Simulation summary

- rhombohedral Ge6SiC(11-20) surface in R3m, no. 160, film 9.5 angstroms in thickness: r²SCAN (remark: doubtful: the gap is so narrow that the bands may be crossed or inverted) theoretical band gap 0.06 eV
- trigonal FeCo8Ni3(10-10) surface in P-31m, no. 162, film 7.4 angstroms in thickness: optB88-vdW density of states within about 0.2 eV of the Fermi level 1.224 states/eV per atom, spin polarisation near the Fermi level -79.95 %, largest spin moment on one atom 2.550 μB
- Au2CuSn4 in C2/m, (001) surface, 11.7 Å film: GGA-PBEsol surface energy 0.62 J/m2
- trigonal Sc2GaAl3N6 in P3m1, no. 156, nitrogen-site sulfur (site 5 of 6), substituted fraction x = 1/24: AK13 theoretical widest gap near the Fermi level 1.778 eV, theoretical gap between filled and empty levels 0.000 eV